Calculated properties

- Zr4Te7Se in P3m1: HSE06+D3(BJ) (remark: doubtful: it includes the strain energy of another functional's geometry) formation energy referenced to the P-3m1 phases of ZrTe2 and ZrSe2 7.007 meV atom⁻¹
- trigonal Zr4TeSe7 in P3m1: r²SCAN+rVV10 (remark: doubtful: it includes the strain energy of another functional's geometry) formation energy referenced to the P-3m1 phases of ZrTe2 and ZrSe2 5.409 meV atom⁻¹